Simulation summary

[r²SCAN] monoclinic Fr2SrP2O7 [C2/c]: distance between the nearest phosphorus and oxygen atoms = 1.52 Å, distance between the nearest strontium and oxygen atoms = 2.50 Å, distance between the nearest francium and oxygen atoms = 3.12 Å
[r²SCAN] La5Ru2Pd [I4/mcm]: Ru-site Vzz = -4.49 ×10²¹ V/m², EFG asymmetry (Ru) = 0.36, absolute value of eQV_zz/h at the ruthenium nucleus = 49.9 MHz, max. NQR freq. (Ru) = 14.6 MHz, Pd-site Vzz = -3.81 ×10²¹ V/m², EFG asymmetry (Pd) = 0.00
[r²SCAN] tetragonal Cu5AgAu4 [P4/mmm]: unscreened free-carrier plasma energy ħω_p = 8.40 eV, minimum unscreened plasma energy over polarizations = 7.93 eV, localised surface plasmon Q factor (−ε1/ε2) for 633 nm light = 1.5, percentage of solar radiation absorbed by an opaque slab = 20 %, daylight transmission at 10 nm thickness = 43 %, hyperbolic spectral bandwidth Δ(ħω) = 0.00 eV
[r²SCAN] orthorhombic V14MoAl [Cmmm]: absolute value of eQV_zz/h at the aluminum nucleus = 1.64 MHz, max. NQR freq. (Al) = 0.491 MHz
[r²SCAN] CaAgAs [Pnma]: electron m* (∥ b) = 0.080 mₑ, me* along a = 0.13 mₑ, me*[001] = 0.33 mₑ
[r²SCAN] trigonal Er2O2(CN2) [P-3m1]: N-site Vzz = 1.55 ×10²¹ V/m², EFG asymmetry (N) = 0.00, absolute value of eQV_zz/h at the nitrogen nucleus = 0.765 MHz, max. NQR freq. (N) = 0.573 MHz
[r²SCAN+rVV10] monoclinic BiZr2Se6 [C2/m]: interband contribution to ε2 at 0.5 eV = 18, interband contribution to ε2 at 0.75 eV = 12, interband contribution to ε2 at 1 eV = 4.4, interband contribution to ε2 at 1.25 eV = 3.2, interband contribution to ε2 at 1.5 eV = 2.9, interband contribution to ε2 at 2 eV = 13
[r²SCAN] orthorhombic SrPdZn2Si [Imm2]: interband contribution to ε2 at 0.5 eV = 12, interband contribution to ε2 at 0.75 eV = 27, interband contribution to ε2 at 1 eV = 24, interband contribution to ε2 at 1.25 eV = 21, interband contribution to ε2 at 1.5 eV = 25, interband contribution to ε2 at 2 eV = 16
[r²SCAN] SrSnV2O8 [P-3m1]: bulk-to-shear modulus ratio = 2.84, longitudinal sound velocity vL = 5.44 km s⁻¹, shear sound velocity = 2.67 km s⁻¹, mean sound speed = 2.99 km s⁻¹, Debye characteristic temperature = 359 K, lower limit of lattice thermal conductivity = 0.97 W/(m·K)
[r²SCAN] orthorhombic Pt2Si3 [Pnma]: average interband dielectric loss factor ε″ over the 800–2500 nm band = 24
[r²SCAN+U+rVV10] monoclinic V3SCl7 [Cm]: electron effective mass m* = 21.00 mₑ
[r²SCAN] cubic MoCr4Pt [F-43m]: logarithmic volume derivative of the magnetic moment = 17.2, modulus of hydrostatic compression = 182 GPa
[r²SCAN+U+rVV10] C2H18CoN2O12S2 [P-1]: energy separation between the spin-up and spin-down valence band maxima = 0.48 eV, conduction band edge splitting ΔEc between spin channels = 1.35 eV
[r²SCAN+U+rVV10] monoclinic RbKMnBr4 [P2_1/m]: electron effective mass for density of states calculations = 0.43 mₑ, NC (300 K) = 7.1e+18 per cm³, splitting between the lowest CB and the next like-spin CB = 0.26 eV, hole effective mass = 3.4 mₑ, valence band DOS mass = 5.3 mₑ, NV (300 K) = 3.1e+20 per cm³
[r²SCAN+U] monoclinic Ba3CaLa2Cu6O13 [Cm]: Cu 3d orbital occupancy per atom = 9.2, mean energy of the filled copper 3d states measured from the valence band edge = -3.90 eV, O 2p orbital occupancy per atom = 5.1, mean energy of the filled oxygen 2p states measured from the valence band edge = -2.44 eV
[r²SCAN] orthorhombic K2LiGaAs2 [Cmce]: electron effective mass m* = 0.19 mₑ